AgInSiSe4 in I-4 | DFT (PBEsol) | heat of formation: -0.41 eV atom⁻¹
Zr3C in R-3c | DFT (PBEsol) | heat of formation: -0.43 eV atom⁻¹
Ti2InZn in P4/mmm | DFT (PBEsol) | heat of formation: -0.21 eV atom⁻¹
Be2SnSiAs4 in I-4 | DFT (r2SCAN) | heat of formation: -0.27 eV atom⁻¹
Cu2ZrCl6 in R-3 | DFT-LDA | heat of formation: -1.44 eV atom⁻¹
V2MnRu2Ir in I4/mmm | DFT (r2SCAN) (remark: not the ground state) | heat of formation: -0.39 eV atom⁻¹
WFe3 in Pm-3m | DFT (PBEsol) | heat of formation: -0.01 eV atom⁻¹
CrMn2Ru in Fm-3m | DFT-LDA (remark: doubtful) | heat of formation: 0.24 eV atom⁻¹
MgInAlO4 in R3m | MACE-MPA-0 (machine-learned potential) | heat of formation: -2.55 eV atom⁻¹
Sc2SbSe in P4/mmm | PET-OMAD-S (machine-learned potential) | heat of formation: -1.33 eV atom⁻¹
YIrH6 in R-3m | vdW-DF2 | heat of formation: -0.41 eV atom⁻¹
AgInSb in Ima2 | hybrid DFT (HSE06) (remark: doubtful: it includes the strain energy of another functional's geometry) | heat of formation: 0.06 eV atom⁻¹
ScIn2AlN4 in R-3m | OFR2 | heat of formation: -0.78 eV atom⁻¹
BaLaPd2P2 in P-3m1 | revTPSS | heat of formation: -1.13 eV atom⁻¹
Pb3GeS4 in R-3m | hybrid DFT (HSE06) | heat of formation: -0.44 eV atom⁻¹
MgPtCu2 in P4/mmm | DFT (PBEsol) | heat of formation: -0.36 eV atom⁻¹
Pt2B3 in P63/mmc | DFT (r2SCAN) | heat of formation: 0.12 eV atom⁻¹
HfRh2Al in Fm-3m | DFT (r2SCAN) | heat of formation: -1.07 eV atom⁻¹
LuInC3N6 in R3 | PET-MAD-S 1.6 (machine-learned potential) | heat of formation: -0.47 eV atom⁻¹
Ag2PbGeCl6 in R3 | r2SCAN+rVV10 | heat of formation: -0.94 eV atom⁻¹
Sc3Pd2Ag in P4/mmm | DFT-LDA | heat of formation: -0.71 eV atom⁻¹
Pb4S2SeTe in P4mm | SCAN | heat of formation: -0.50 eV atom⁻¹
GaAl3As3Bi in R3m | DFT (r2SCAN) | heat of formation: -0.39 eV atom⁻¹
Cd2Hg2ZnTe5 in R3m | SCAN+rVV10 (remark: doubtful: it includes the strain energy of another functional's geometry) | heat of formation: -0.30 eV atom⁻¹